{"formula": "Ge2Sb4STe7", "sg": "Cm", "case": "neutral antimony vacancy (V_Sb) (site 1 of 4), 42-atom cell", "xc": "r2SCAN+rVV10", "theoretical E_LUMO − E_HOMO [eV]": 0.000}
{"formula": "Ta3VCo2", "sg": "Fmm2", "xc": "hybrid DFT (HSE06)", "atomic volume [Å3/atom]": 14.5}